{"compound": "ScRhGa5", "space_group": "P4/mmm, No. 123", "system": "nickel replacing rhodium, 1-in-4 replacement", "method": "r²SCAN+rVV10", "substitution energy [eV]": 0.7}
{"compound": "Sc5AgSe8", "space_group": "I-4m2, No. 119", "system": "zirconium replacing scandium (4-fold site), 1-in-10 replacement", "method": "PET-OMAD-S+D3(BJ) (machine-learned potential)", "substitution energy [eV]": 1.5}
{"compound": "Na2CdGeSe4", "space_group": "I-4", "system": "Ga substituting for Ge, 1 in 4", "method": "HSE06", "substitution energy [eV]": 0.8}
{"compound": "LaAlTe2", "space_group": "Pm, No. 6", "system": "phosphorus replacing tellurium (next to 1 Al), 1-in-12 replacement", "method": "SG4", "substitution energy [eV]": 0.6}
{"compound": "MgCd3S3Se", "space_group": "Pm, No. 6", "system": "iodine replacing sulfur (site 3 of 3), 1-in-12 replacement", "method": "HSE06", "substitution energy [eV]": 1.9}
{"compound": "HfNbN2", "space_group": "P-6m2", "system": "C substituting for N (next to 3 Hf and 3 Nb), 1 in 24", "method": "SOGGA", "substitution energy [eV]": 1.6}
{"compound": "hexagonal Ti3Sn", "system": "arsenic replacing tin, 1-in-6 replacement", "method": "r2SCAN", "substitution energy [eV]": -0.5}
{"compound": "ScGaAlN3", "space_group": "P63mc, No. 186", "system": "oxygen replacing nitrogen (next to 3 Al and 1 Sc), 1-in-18 replacement", "method": "r2SCAN", "substitution energy [eV]": -0.9}
{"compound": "AlB2-type titanium diboride", "space_group": "P6/mmm, No. 191", "system": "calcium replacing titanium, 1-in-8 replacement", "method": "PET-MAD-S 1.6 (machine-learned potential)", "substitution energy [eV]": 3.9}
{"compound": "Cu2ZnAlSe4", "space_group": "I-42m", "system": "Ga substituting for Al, 1 in 4", "method": "SCAN+rVV10", "remark": "doubtful: it includes the strain energy of another functional's geometry", "substitution energy [eV]": 0.8}
{"compound": "wurtzite-stannite Cu2HgSiS4", "system": "manganese replacing mercury, 1-in-4 replacement", "method": "r2SCAN", "substitution energy [eV]": -1.8}
{"compound": "Mg2PN3", "space_group": "Cmc21, No. 36", "system": "selenium replacing phosphorus, 1-in-6 replacement", "method": "PBEsol", "substitution energy [eV]": 6.5}
{"compound": "Fe2RhPd", "space_group": "P4/mmm, No. 123", "system": "gold replacing palladium, 1-in-8 replacement", "method": "r2SCAN", "remark": "doubtful: it includes the strain energy of another functional's geometry", "substitution energy [eV]": 0.4}
{"compound": "GeSi3C3Sn", "space_group": "Amm2, No. 38", "system": "boron replacing carbon (4-fold site), 1-in-12 replacement", "method": "LDA", "remark": "doubtful: it includes the strain energy of another functional's geometry", "substitution energy [eV]": -0.3}
{"compound": "chalcopyrite silver gallium telluride", "system": "lithium replacing silver, 1-in-8 replacement", "method": "r²SCAN+rVV10", "substitution energy [eV]": -1.7}
{"compound": "CuAu-ordered CuInS2", "space_group": "P-4m2", "system": "Al substituting for In, 1 in 8", "method": "LDA", "remark": "doubtful: it includes the strain energy of another functional's geometry", "substitution energy [eV]": -1.3}